Simulation summary

HSE06 hybrid DFT run on polar Pca2₁ phase of ZrO₂ with 6.25 cat.% Mg and compensating vacancies on 3.12% of O sites, σ = 0, Zr₃₀Mg₂O₆₂ SQS (one configuration), monodomain, direction 1 = longest axis, direction 3 = +P defined from the fluorite structure (remark: not checked against measurements) finished: C11 = 310 GPa, C22 = 383 GPa, C33 = 389 GPa, C23 = 128 GPa, C13 = 88 GPa, C12 = 122 GPa
HSE06 hybrid DFT run on wurtzite AlN with a Sc cation site fraction of 33.3% and every dopant column along c fully occupied, no external stress, supercell composition Al₃₂Sc₁₆N₄₈, one polar domain finished: C11 = 317 GPa, C12 = 149 GPa, C13 = 132 GPa, C33 = 225 GPa, C44 = 105 GPa
DFT (PBEsol) run on w-ZnO:Be with Be at 8.33% of cation sites, (0001) film, -2% biaxial strain, one Zn₄₄Be₄O₄₈ SQS, single-domain (remark: not checked against measurements) finished: C11 = 217 GPa, C12 = 133 GPa, C13 = 119 GPa, C33 = 265 GPa, C44 = 36 GPa
r2SCAN meta-GGA run on polar Pca2₁ phase of HfO₂ with 9.38 cat.% Mg and compensating vacancies on 4.69% of O sites, σ = 0, Hf₂₉Mg₃O₆₁ SQS (one configuration), monodomain, direction 1 = longest axis, direction 3 = +P defined from the fluorite structure (remark: not checked against measurements) finished: C11 = 331 GPa, C22 = 377 GPa, C33 = 379 GPa, C23 = 122 GPa, C13 = 102 GPa, C12 = 130 GPa